## HgSe6Zn5 (space group P1, no. 1)
HSE06+D3(BJ) results
remark: doubtful: it includes the strain energy of another functional's geometry
HgSe–ZnSe mixing energy (P3221 endmembers as reference): 20.72 meV per atom

## Hg2Se3Zn (space group P1, no. 1)
DFT-LDA results
remark: doubtful: it includes the strain energy of another functional's geometry
HgSe–ZnSe mixing energy (P3221 endmembers as reference): 7.608 meV per atom